magnesium cyanamide (#194), P_{N} by r2SCAN with HSE06 band edges (remark: further charges may be stable) → unpaired electron count at charge +1 1, unpaired electron count at charge 0 0.00
AlTiN2 (P4/mmm), dilute O solute on N's site by r2SCAN → enthalpy of solution at saturation 1.02 eV, ΔV on adding the solute 0.8 Å³ per solute atom
TmCaLiF6 (#102), Ca_{Tm} by r2SCAN with HSE06 band edges (remark: further charges may be stable) → emission linewidth at 300 K for electron capture by the 0 charge state 0.84 eV
cordierite (Al4Mg2Si5O18), Va_{Mg} by r2SCAN with HSE06 band edges (remark: further charges may be stable) → emission linewidth at 300 K for electron capture by the -1 charge state 0.87 eV
β-silver metavanadate (#8), Sr_{Ag}, Wyckoff position 2a at (0.3, 0, 0.91), chemical potentials set by the host's decomposition phases by r2SCAN with HSE06 band edges (remark: further charges may be stable) → defect formation energy ΔHD,q (q = +1, EF = EV) -0.63 eV, defect formation energy ΔHD,q (q = 0, EF = EV) 1.82 eV
europium dicarbide (001) (#139), C-terminated, with Eu beneath by r2SCAN → atom-projected moment m of the Eu atoms closest to the surface 6.62 μB
CdCu4Ho (100) (#216), terminated by 2 Cu, with Cd beneath by r2SCAN → WF 4.03 eV
stannite Cu2HgSiTe4 (I-42m), (110) surface, ending in Te over 2 Cu, from the bulk band edges by HSE06 → E_vac − E_VBM 5.64 eV
sodium ditellurite (#15), Nb_{Te}, 8f lattice site located at 0.06, 0.5, 0.18 by r2SCAN with HSE06 band edges → (1-/0) defect level above the top of the valence band 2.39 eV, (1-/0) defect level below the bottom of the conduction band 1.70 eV
full-Heusler SnHfNi2 (#225), hafnium–tin anti-site defect pair, charge: 0 by r2SCAN → site-exchange energy for two neighboring atoms 2.79 eV
V2Te2O9 (010) (#43), O-terminated, with O and V beneath, from the bulk band edges by r2SCAN → CBM depth below vacuum 6.18 eV
rutile SnO2 (P42/mnm), vacancy of Sn next to interstitial H by r2SCAN (remark: the host may rearrange around v_Sn–H_i(0); v_Sn–H_i can rearrange into a lower defect) → (2-/0) defect level above the top of the valence band 0.91 eV
Sr2NF (Fd-3m), F vacancy by DD-RSH-CAM → (0/1+) defect level above the top of the valence band 1.40 eV, (0/1+) defect level below the bottom of the conduction band 1.90 eV, (1-/0) defect level above the top of the valence band 2.49 eV, (1-/0) defect level below the bottom of the conduction band 0.81 eV
thortveitite-type magnesium pyrophosphate, Cu_{Mg} by HSE06 → (1-/0) defect level above the top of the valence band 4.09 eV, (1-/0) defect level below the bottom of the conduction band 3.40 eV
rhombohedral boron carbide, Al_{C}, 3a site at x = 0, y = 0, z = 0, growth conditions giving the lowest defect formation energy by r2SCAN with HSE06 band edges → formation energy with the Fermi level at midgap -0.02 eV
Al3Pd4MgLa2 (112) (#115), Al-terminated, with Pd beneath by r2SCAN → surface energy per unit area 1.09 J m⁻²